DFT results

AM05 run on SrInP (P3m1, trigonal), V(In)[0] center, 27-atom cell, μi = μi(pure element) (remark: doubtful: it includes the strain energy of another functional's geometry) finished: energy of formation = 1.3 eV
GGA-PBEsol run on Ni2AuCuSn4 (P-3m1), Zn substituting for Sn (next to 3 Cu and 3 Ni), 1 in 16 finished: substitutional energy = 0.8 eV
MACE-MPA-0 (machine-learned potential) run on Ti4CrAlC2 (P-6m2, hexagonal) finished: lowest Γ-point phonon frequency excluding acoustic modes (imaginary reported as negative) = 73.70 1/cm
GGA-PBEsol run on InGa5P3As3 (Pmm2, orthorhombic), Ge(As) center (site 1 of 2), 1 out of 6 finished: calculated maximum gap around the Fermi energy = 0.436 eV, calculated gap between the highest occupied and lowest unoccupied levels = 0.000 eV
r²SCAN run on Hf2TiMoN2 (Amm2), O substituting for N (next to 4 Hf, 1 Mo and 1 Ti), 1 in 8 finished: a-axis lattice constant = 3.151 Å, unit-cell edge length b = 7.493 Å, c-axis lattice parameter = 6.978 Å, average distance from the dopant site to its 6 nearest neighbors = 2.200 Å, volume change per atom = 0.089 %
r²SCAN run on LiZrPdAl (F-43m, cubic), Na(Li) center, 1 out of 8 finished: substitutional energy = 1.5 eV
GAM run on LiBaGaP2 (C2/m, monoclinic) finished: conduction-band effective mass = 0.40 m_e
GGA-PBEsol run on YFe6Si6 (P6/mmm) finished: single-crystal elastic constant C13 = 103.2 GPa, single-crystal elastic constant C33 = 441.8 GPa, single-crystal elastic constant C44 = 112.9 GPa, highest spin magnetic moment among all atomic sites = 1.180 Bohr magnetons, Hill-averaged Poisson ratio = 0.264, vL (polycrystal) = 7.559 km s⁻¹
r²SCAN run on Al3N2P (Cm), Si substituting for Al (site 5 of 6), 1 in 36 finished: calculated maximum gap around the Fermi energy = 0.454 eV, calculated gap between the highest occupied and lowest unoccupied levels = 0.000 eV
r²SCAN+D3(BJ) run on HfTaSn2S8 (C2/m, monoclinic), Sb(Sn) center, 1 out of 4 finished: a-axis lattice constant = 24.46 Å, unit-cell edge length b = 3.576 Å, c-axis lattice parameter = 6.215 Å, average distance from the dopant site to its 6 nearest neighbors = 2.603 Å, volume change per atom = 0.695 %
HSE run on Fe7Ni2, (0001) film, slab thickness ca. 7 Å, Miller indices {111} referred to the underlying cubic lattice finished: calculated Eg = 0.0 eV
MACE-MPA-0 (machine-learned potential) run on AgAl (C2/m, monoclinic), V(Al)[0] center (next to 4 Ag and 8 Al), supercell size: 24 atoms, chemical potential limit: Ag-rich finished: energy of formation = 0.4 eV
HSE run on Cu2O(100) (P43212, tetragonal), 3.7 Å thick film (remark: doubtful: a label or description may not fit the structure that was computed) finished: calculated Eg = 1.4 eV [observed: bulk Cu2O (phase not stated): band gap 2.1 eV (low temperature, from exciton series, optical absorption)]
GGA-PBEsol run on ScRh2Si (I4/mmm, tetragonal) finished: near-Fermi-level density of states (DOS, window half-width ≈ 0.4 eV) = 0.319 states/eV per atom
r²SCAN run on Sr2Pt4Si3 (C2, monoclinic), Sr(Pt)[0] center (4-fold site), cell size N_atoms = 36 (remark: doubtful: the cells may differ in a second way, such as a distortion that only some of them made, so their differences needn't come from the stated change) finished: near-Fermi-level density of states (DOS, window half-width ≈ 0.4 eV) = 0.428 states/eV per atom
HISS run on NbNiSn (P63/mmc, hexagonal), Sn(Nb)[0] center, cell size N_atoms = 36 finished: near-Fermi-level density of states (DOS, window half-width ≈ 0.4 eV) = 0.366 states/eV per atom
GGA-PBEsol run on CrRh5 (Cmmm, orthorhombic) (remark: without LO-TO splitting) finished: highest phonon wavenumber at q = 0 (without LO–TO splitting) = 269 1/cm
r²SCAN run on C54 TiSi2 (Fddd, orthorhombic), W(Si) center, 1 out of 24 finished: a-axis lattice constant = 4.784 Å, unit-cell edge length b = 8.224 Å, c-axis lattice parameter = 8.600 Å, average distance from the dopant site to its 10 nearest neighbors = 2.685 Å, volume change per atom = 1.006 %
N12 run on CrPt5P (P4/mmm, tetragonal), V(Cr)[0] center, 28-atom cell, μi = μi(pure element) (remark: doubtful: it includes the strain energy of another functional's geometry) finished: energy of formation = 1.5 eV
r²SCAN+SOC run on Ca2LaIr (Pnma, orthorhombic) finished: formation energy from the elements = -0.4 eV atom⁻¹
DFT-LDA run on Hf5RuRh4 (P4/mmm, tetragonal) finished: calculated Eg = 0.0 eV
PBEsol+DMFT run on LiFeO3 (R-3, rhombohedral), V(Li)[0] center, cell size N_atoms = 40 finished: maximum dynamically screened moment of a d shell in the paramagnetic state = 2.766 Bohr magnetons, largest instantaneous d-electron local moment = 3.050 Bohr magnetons
r²SCAN-L run on La2Au3AgSi4 (P-4m2, tetragonal), O(i)[0] center, cell size N_atoms = 30 finished: near-Fermi-level density of states (DOS, window half-width ≈ 0.4 eV) = 0.331 states/eV per atom
r²SCAN run on Sr2AsCl (R-3m), neutral As-on-Cl antisite, 28-atom cell (remark: doubtful: the moment doesn't fit the electron count, so bands are partly filled on this k-mesh) finished: cell spin magnetic moment = 1.857 Bohr magnetons, highest spin magnetic moment among all atomic sites = 0.503 Bohr magnetons